CdSnCl6 (10-10) surface (R-3), 9.0 Å slab by HSE12 → electron affinity (EA) 5.51 eV
zinc-blende BeSe (F-43m), Au substituting for Be, 1 in 27 by OFR2 (remark: doubtful: it includes the strain energy of another functional's geometry) → substitution energy E_sub 3.11 eV
Ba8AuN2 (C2/m), strontium-for-barium substitution (Sr_Ba) (6-fold site), Sr doping level: 6.25% by HSEsol → electronic density of states near the Fermi level (within about 0.4 eV) 0.692 states/eV per atom
β-MgAgSb by DFT (r2SCAN) → electronic density of states near the Fermi level (within about 0.4 eV) 0.127 states/eV per atom
Ta3Pd2 (I4/mmm), neutral vacancy on the palladium sublattice (V_Pd), supercell of 25 atoms, under palladium-rich conditions by DFT (LDA) (remark: doubtful: it includes the strain energy of another functional's geometry) → energy of formation 2.85 eV
ZrTiZnGa (I-4m2) by hybrid DFT (HSE06) → electronic density of states near the Fermi level (within about 0.4 eV) 0.599 states/eV per atom
TeAsCl (P3m1), sheet, 2 layers by rVV10 → reciprocal of the direction-averaged inverse hole effective mass 0.873 mₑ
SnGe4C (I-4m2) by r²SCAN+SOC → electronic density of states near the Fermi level (within about 0.2 eV) 0.159 states/eV per atom
Sn6Te2Se3 (C2) by MS0 → theoretical band gap Eg 0.00 eV
Ga8TeSe5S2 (Pm), neutral tellurium self-interstitial (Te_i), 32-atom host supercell, chemical potentials taken from the elemental phases by HSE06+D3(BJ) (remark: doubtful: it includes the strain energy of another functional's geometry) → energy of formation 1.81 eV
Ga4Se3Te3 (Cm) by r²SCAN+rVV10 → conduction-band effective mass 0.21 mₑ
La2O (1 1 0) surface (P4/mmm), 7.7 Å slab by DFT (PBEsol) (remark: doubtful) → electronic density of states near the Fermi level (within about 0.2 eV) 0.740 states/eV per atom
BaYNO (1 1 0) surface (Pca21), 10.9 Å slab by DFT (r2SCAN) → specific surface energy 0.68 J/m²
HfPdAgAl (F-43m) by hybrid DFT (HSE06) → electronic density of states near the Fermi level (within about 0.2 eV) 0.294 states/eV per atom, Fermi velocity averaged over the Fermi surface 6.438 10⁵ m/s
tetragonal ZrO2, ruthenium-for-zirconium substitution (Ru_Zr), 1/16 substitution by DFT (r2SCAN) → theoretical width of the largest electronic gap close to EF 0.805 eV, theoretical energy gap between occupied and unoccupied states 0.805 eV; vs experiment: undoped ZrO2 (tetragonal, P42/nmc): band gap = 5.8 eV
In3Al2P4As (C2) by DFT (PBEsol) → bulk modulus 72 GPa
Mg7Ga4 (P-6m2), lead-for-gallium substitution (Pb_Ga) (11-fold site), 1/12 substitution by TM → electronic density of states near the Fermi level (within about 0.4 eV) 0.325 states/eV per atom
PdTe2O5 (C2/c), neutral vacancy on the oxygen sublattice (V_O) (site 1 of 3), 32-atom host supercell, chemical potentials taken from the elemental phases by SevenNet-l3i5 (machine-learned potential) → energy of formation 1.83 eV
Ag2ZnSnS2Te2 (Fmm2), neutral interstitial neon (Ne_i), supercell size: 32 atoms by DFT (r2SCAN) → largest displacement of a host atom 0.151 Å
Y2Pt4Ge3Si (P-4m2), neutral interstitial hydrogen (H_i), 30-atom host supercell, chemical potentials taken from the elemental phases by MACE-MPA-0 (machine-learned potential) (remark: doubtful) → energy of formation 0.37 eV
Zr2SiGeO8 (I-4m2) by SOGGA → enthalpy of formation -2.91 eV atom⁻¹
CrRh6Pd (P4/mmm) by DFT (r2SCAN) (remark: doubtful) → electronic density of states near the Fermi level (within about 0.4 eV) 1.092 states/eV per atom, spin polarisation of the electronic states near the Fermi level 21.01 %, max. atomic spin moment ms 2.766 μ_B
LaSc3I4Br4 (Cm) by HSE06+D3(BJ) → volume 29.7 Å³/atom
SrZn (Pnma), (001) surface, 12.4 Å film by hybrid DFT (HSE06) (remark: doubtful) → electronic density of states near the Fermi level (within about 0.2 eV) 0.676 states/eV per atom
BaCaMnTe3 (Cmcm), bismuth-for-tellurium substitution (Bi_Te) (6-fold site), 1/18 substitution by r²SCAN+rVV10 (remark: not the ground state) → M_tot per cell 29 μ_B, max. atomic spin moment ms 4.456 μ_B
RuPt2CuAl2 (P-4m2), neutral vacancy on the ruthenium sublattice (V_Ru), supercell size: 24 atoms by DFT (PBEsol) → electronic density of states near the Fermi level (within about 0.4 eV) 0.715 states/eV per atom
wurtzite ZnSe (P63mc), bismuth-for-selenium substitution (Bi_Se), 1/18 substitution by DFT (PBEsol) (remark: doubtful: the moment doesn't fit the electron count, so bands are partly filled on this k-mesh) → theoretical width of the largest electronic gap close to EF 0.613 eV, theoretical energy gap between occupied and unoccupied states 0.000 eV; vs experiment: undoped ZnSe (wurtzite, P63mc): band gap = 2.83 eV (300 K)
Heusler ScPd2In, platinum-for-palladium substitution (Pt_Pd), 1/16 substitution by DFT (PBEsol) → electronic density of states near the Fermi level (within about 0.4 eV) 0.517 states/eV per atom
NaAg3HfS4 (P-43m), neutral vacancy on the silver sublattice (V_Ag), supercell size: 36 atoms by hybrid DFT (HSE06) → theoretical width of the largest electronic gap close to EF 2.494 eV, theoretical energy gap between occupied and unoccupied states 0.000 eV
Tl2MnSnBr6 (R-3) by PET-OMat-S (machine-learned potential) → elastic tensor component C44 6.96 GPa, ν_VRH 0.362, aggregate compressional wave velocity VP 2.388 km/s, speed of sound (shear waves, polycrystal) 1.109 km/s, θD from elastic constants 114.5 K
RhMn3Te8, neutral vacancy on the manganese sublattice (V_Mn) in a sheet, supercell size: 36 atoms by hybrid DFT (HSE06) → E_vac − EF 4.96 eV
MgZnMo2N4 (P-3m1), neutral N vacancy (next to 3 Mg and 3 Mo), 32-atom cell, from the pure elements by BLYP (remark: doubtful: it includes the strain energy of another functional's geometry) → energy of formation 3.51 eV